Simulation summary

| Formula | Symmetry | Case | Theory | Result |
|---|---|---|---|---|
| Pb3SnSe3Te | P4mm | (110) surface, 6.3 Å film | HISS | CBM depth below vacuum 2.99 eV |
| (110)-oriented cubic TiRuRhAl surface | F-43m | slab thickness = 6.4 Å | DFT-r2SCAN | work function 4.49 eV |
| tetragonal In2SSe2 | I4_1md | Ti substitutional on In (TiIn), 1 out of 12 | DFT-r2SCAN | calculated widest DOS gap near the Fermi level E_F 1.067 eV; calculated HOMO-LUMO energy gap ΔE_HL 0.524 eV |
| cubic AcOH | F-43m | - | TM | ΔE_f -2.24 eV/atom |